Calculated properties

| Crystal | Space group | Functional | Formation enthalpy [eV/atom] |
|---|---|---|---|
| Fr₂MgTe₂ | Ibam, orthorhombic | r2SCAN+rVV10 | -1.24 |